First-principles data

| crystal | symmetry | case | method | remark | result |
|---|---|---|---|---|---|
| AlNi | Pm-3m | [1-10] step on the (110) surface, unreconstructed, monatomic height | RPBE on rescaled PBEsol geometries | the same calculation in r2SCAN+rVV10 missed its lab check | step energy ratio β/β_[001] (per unit length) 1.08; isolated-step energy per unit length (extrapolated from terrace widths of 5.7 to 14.3 Å) 111.9 meV/Å |
| gaseous bis(tert-butylimido)bis(dimethylamido)tungsten (W(NtBu)2(NMe2)2) | - | N atom (bonded to 2 C and W; one of 2 alike), isolated gas-phase molecule | RPBE ΔSCF on r2SCAN+rVV10 geometries | its lab check passed, but lacked some of these elements | vacuum-referenced N 1s core-level binding energy calibrated against one experimental peak 403.26 eV; XPS chemical shift of N 1s vs. N bonded to 3 H in NH3(g) -2.26 eV |